Ti4SnSb (P-6m2) by r2SCAN → E_f -0.40 eV per atom
Hf2ZnAl3 (R-3m) by r2SCAN → E_f -0.51 eV per atom
La2SnTe (I4_1/amd) by r2SCAN → E_f -1.44 eV per atom
Gd3Te4 (I4/mmm) by r2SCAN+rVV10 → E_f -1.61 eV per atom
MnP4O12 (Pbcn) by r2SCAN+U → E_f -2.22 eV per atom
beta-Sr2CrO4 (Pna21) by r2SCAN+U → E_f -2.80 eV per atom
Co3(AsO4)2 (P2_1/c) by r2SCAN+U → E_f -1.44 eV per atom [experimental value: Co3(AsO4)2 (phase not stated): formation enthalpy -1864.3 kJ/mol, or -1.4863 eV/atom (298.15 K)]
PtTe5 (P-3m1) by r2SCAN → E_f -0.15 eV per atom
YPtAs (P6_3/mmc) by r2SCAN → E_f -1.39 eV per atom
Sr3GaN3 (P63/m) by r2SCAN → E_f -0.81 eV per atom
pyrochlore In2Ir2O7 by r2SCAN → E_f -1.32 eV per atom
Th3AsN3 (R3m) by r2SCAN → E_f -1.82 eV per atom
HfPS (Immm) by HSE06 → E_f -1.41 eV per atom
Cu2ZnSiTe2Se2 (C2) by r2SCAN+rVV10 → E_f -0.33 eV per atom
YMnNi4 (F-43m) by r2SCAN → E_f -0.31 eV per atom
Co10Ge3O16 (R-3m) by r2SCAN+U → E_f -1.50 eV per atom
Mg2ZnAs2 (P3m1) by r2SCAN → E_f -0.61 eV per atom
V3O5 (P-1) by r2SCAN+U → E_f -2.52 eV per atom [experimental value: V3O5 (P2/c): formation enthalpy -1933 kJ/mol (298 K)]
Pt5SiSb (P4/mmm) by r2SCAN → E_f -0.44 eV per atom
Ca2Mg5Si8O22F2 (C2/m) by r2SCAN → E_f -3.20 eV per atom
YFe4B (P6/mmm) by r2SCAN → E_f -0.16 eV per atom
Ba5Cr5O14 (P-3m1) by r2SCAN+U → E_f -2.68 eV per atom
Ge3Se4 (I222) by r2SCAN+rVV10 → E_f -0.14 eV per atom
Fe5Co6Si (Immm) by r2SCAN → E_f -0.27 eV per atom